Calculated properties

Calculations on a single Ir atom adsorbed on the bare (001) surface of W$_{2}$N in the tetragonal β-Mo$_{2}$N structure with rev-vdW-DF2 (remark: the surface is metastable, as it has a lower form) yield a minimum adatom–N distance at the TS of the lowest-barrier hop of 2.31 Å, a saddle-point height over the outermost atom of the clean surface, lowest-energy hopping path of 1.61 Å, a q$_{Bader}$(TS), lowest-barrier hop of -0.56 e and an absolute value of the Hirshfeld-projected spin moment on the adatom, easiest-hop TS of 0.00 μB.
With r2SCAN+rVV10, we obtain for an individual W atom on an uncovered ZrN(100) substrate (remark: the program warned about an electronic state) an adatom–N bond length (shortest) at the most stable site of 1.94 Å, a height h at the preferred adsorption site, above the top atom of the clean surface of 1.72 Å, a Bader charge in the most favourable adsorption site of -0.57 e and an absolute value of the Hirshfeld-projected spin moment on the adatom, most stable site of 0.00 μB.